Simulation summary

Zn3GeSSe2Te, nanosheet / PBE+rVV10L / ionization energy 5.0 eV
In3Ga5Se8, nanosheet / DFT (PBE) (remark: doubtful) / ionization energy 5.8 eV
In5GaS6, nanosheet / r²SCAN+rVV10 (remark: doubtful) / ionization energy 6.5 eV
WTiMoS6, nanosheet, -0.5% uniaxial strain in its plane, at right angles to a shortest lattice vector / DFT (PBE) / ionization energy 6.1 eV
ScTeCl, sheet / PW91 / ionization energy 7.0 eV
InSbSeTe2, nanosheet, -0.5% biaxial strain in its plane / LAK (remark: doubtful) / ionization energy 5.5 eV
Sb2S3, nanosheet, -1% biaxial strain in its plane / PW91 / ionization energy 6.1 eV
CNH6F, nanosheet / DFT (r2SCAN) (remark: doubtful) / ionization energy 8.0 eV
HgNiCl4, nanosheet / DFT (PBE) / ionization energy 6.9 eV
PdSeO3, sheet / TPSS / ionization energy 5.3 eV
Sb2SSeI2, nanosheet, -1.5% biaxial strain in its plane / HSE06@PBE / ionization energy 6.4 eV
FeGaO2Br2, sheet, on the lattice of FeGaO2Cl2 / DFT (PBEsol) (remark: doubtful) / ionization energy 6.1 eV